{"compound": "Fe4C", "space_group": "I4/mmm, tetragonal", "method": "r²SCAN", "shear modulus G [GPa]": 57, "E [GPa]": 154}
{"compound": "NbInTe3", "space_group": "P-1, triclinic", "method": "r²SCAN+rVV10", "volume per atom [Å³/atom]": 32.1}
{"compound": "AlCu3Ti2", "space_group": "P6_3/mmc, hexagonal", "system": "(11-20) facet", "method": "r²SCAN", "γ_surf [J/m²]": 2.03}
{"compound": "Al8Mn4Y", "space_group": "I4/mmm, tetragonal", "method": "r²SCAN", "B0 [GPa]": 96}
{"compound": "Tc6Ba5O18", "space_group": "P-6m2, hexagonal", "method": "r²SCAN", "volume per atom [Å³/atom]": 13.7}
{"compound": "Al2NiGeO6", "space_group": "R3, rhombohedral", "method": "r²SCAN", "theoretical smallest direct gap [eV]": 3.45}
{"compound": "YGe3N3", "space_group": "P-31m", "method": "r²SCAN", "volume per atom [Å³/atom]": 16.2}
{"compound": "NaMg4", "space_group": "I4/mmm", "method": "r²SCAN", "density ρ [g cm⁻³]": 1.52, "decomposition energy (negative if stable) [meV atom⁻¹]": 149, "cohesive energy [eV atom⁻¹]": 1.44, "Fermi-level density of states [per eV per atom]": 0.45}